SmCuS2 in P21/c by r²SCAN → optical dielectric constant calculated with r2SCAN 8.59
BiCrO3 in Pnma by r²SCAN → theoretical minimum direct band gap 2.37 eV